Calculated properties

hafnium platinum aluminum antimonide (Hf2Pt2AlSb) (Fdd2, orthorhombic), neutral antisite hafnium on the platinum sublattice (HfPt), 24-atom cell
functional: DFT-HSE06
calculated gap between filled and empty levels: 0.000 eV

In2PSb (P3m1)
functional: PBEsol+D3(BJ)
calculated gap between filled and empty levels: 0.000 eV

Cs2TeCl4I2 (I4/mmm, tetragonal), neutral antisite iodine on the tellurium sublattice (ITe), 36-atom cell
functional: DFT (LDA)
calculated gap between filled and empty levels: 0.117 eV

zirconium telluride (ZrTe5) (Cmcm, orthorhombic), substitutional bismuth on the zirconium site (BiZr), 1 in 6
functional: r²SCAN+rVV10
calculated gap between filled and empty levels: 0.000 eV

rubidium cadmium germanide (Rb2CdGe) (Cmcm, orthorhombic), substitutional silicon on the germanium site (SiGe), 1 in 8
functional: DFT-PBEsol
calculated gap between filled and empty levels: 0.161 eV

molybdenum gallium germanide (Mo8Ga40Ge) (R-3, rhombohedral), neutral gallium vacancy (VGa) (site 1 of 8), 49-atom cell
functional: DFT-HSE06
calculated gap between filled and empty levels: 0.000 eV

strontium tin oxide (SrSnO3) (Imma, orthorhombic), substitutional phosphorus on the oxygen site (PO) (4-fold site), 16.7% P
functional: DFT (LDA)
calculated gap between filled and empty levels: 0.000 eV

Ga7P3As2Sb2 (Cm), Ge substituting for Ga (site 3 of 7), 7.14% Ge
functional: DFT (LDA)
calculated gap between filled and empty levels: 0.000 eV

ScGeNbO6 (P4_2nm, tetragonal), substitutional iron on the germanium site (FeGe), 25% Fe
functional: DFT-PBEsol
calculated gap between filled and empty levels: 0.000 eV

ZrSnS3Se (C2/m), Sb substituting for Sn (next to 4 S and 2 Se), 1 in 4
functional: vdW-DF-cx
calculated gap between filled and empty levels: 0.000 eV

Sn4Si4CGe7 (Cm, monoclinic), substitutional gallium on the tin site (GaSn) (site 3 of 4), 25% Ga
functional: r²SCAN+D3(BJ)
calculated gap between filled and empty levels: 0.000 eV

Hf5S6Se2Te2 (Cm), neutral Hf interstitial, 30-atom cell
functional: vdW-DF2
calculated gap between filled and empty levels: 0.000 eV

α-Zn3V2O8, substitutional cadmium on the vanadium site (Cd_V), 1 in 4
functional: DSH
calculated gap between filled and empty levels: 2.825 eV
net spin moment of the cell: 3 μB
largest spin moment on one atom: 0.866 μB

cadmium mercury zinc telluride (CdHgZn3Te5) (Cm, monoclinic)
functional: optB88-vdW
remark: doubtful: the cell isn't fully relaxed
calculated gap between filled and empty levels: 0.082 eV

Ag2GeSiTe4 (Fmm2, orthorhombic), substitutional indium on the germanium site (InGe), 1 in 4
functional: r²SCAN+D3(BJ)
calculated gap between filled and empty levels: 0.000 eV

laitakarite (Bi4Se3), substitutional zirconium on the bismuth site (ZrBi) (6-fold site), 1 in 16
functional: r²SCAN+D3(BJ)
calculated gap between filled and empty levels: 0.000 eV

BeCu2SnSe4 (I-4), Pb substituting for Sn, 1 in 4
functional: revPBE0
calculated gap between filled and empty levels: 1.200 eV

La2PtN2 (I4/mmm)
functional: DFT-r2SCAN
calculated gap between filled and empty levels: 0.000 eV

stannite Cu2CdSnSe4 (I-42m), Sc substituting for Sn, 1 in 4
functional: DFT-PBEsol
calculated gap between filled and empty levels: 0.000 eV

Ga3Al5N4P4 (Pm, monoclinic), neutral nitrogen vacancy (VN) (next to 2 Al and 2 Ga), 32-atom cell
functional: DFT-PBEsol
calculated gap between filled and empty levels: 0.000 eV

SC16 GaAs
functional: r²SCANh
calculated gap between filled and empty levels: 0.185 eV

stannite Cu2CdSnS4, substitutional lead on the copper site (PbCu), 1 in 8
functional: DFT-PBEsol
calculated gap between filled and empty levels: 0.000 eV

Na2SVO4F3 (P-1)
functional: HISS
calculated gap between filled and empty levels: 4.871 eV
largest spin moment on one atom: 1.650 μB

BaCaGeS4 (P2_1/m, monoclinic), substitutional nitrogen on the sulfur site (NS) (site 1 of 3), 1 in 16
functional: DFT (LDA)
calculated gap between filled and empty levels: 0.241 eV

ilmenite-type ZnSnO3 (R-3, rhombohedral), substitutional platinum on the zinc site (PtZn), 1 in 8
functional: DFT-PBEsol
calculated gap between filled and empty levels: 0.165 eV

Hf4S3Se5 (Pm, monoclinic), substitutional bismuth on the selenium site (BiSe) (site 2 of 5), 1 in 10
functional: HSE06+D3(BJ)
calculated gap between filled and empty levels: 0.000 eV

Hg2Zn2SeTe3 (P3m1, trigonal), neutral mercury vacancy (VHg) (next to 1 Se and 3 Te), 32-atom cell
functional: rev-vdW-DF2
calculated gap between filled and empty levels: 0.000 eV

zirconium palladium arsenide (ZrPdAs) (P6_3/mmc, hexagonal)
functional: optB88-vdW
calculated gap between filled and empty levels: 0.000 eV

In3As2Sb (Pmm2), neutral Sb-on-In antisite (site 3 of 4), 24-atom cell
functional: BLYP
calculated gap between filled and empty levels: 0.000 eV

tetradymite-type Sb2SeTe2, substitutional bromine on the tellurium site (BrTe), 1 in 14
functional: rVV10
calculated gap between filled and empty levels: 0.000 eV

CdHg2Te3 (Pm), Ga substituting for Hg (site 3 of 4), 1 in 8
functional: DFT-HSE06
calculated gap between filled and empty levels: 0.000 eV

silver mercury tin selenide (Ag2HgSnSe4) (Pmn2_1, orthorhombic), substitutional silicon on the tin site (SiSn), 1 in 4
functional: WC
remark: doubtful: the k-points may have missed a band edge, or a crossing of bands
calculated gap between filled and empty levels: 0.119 eV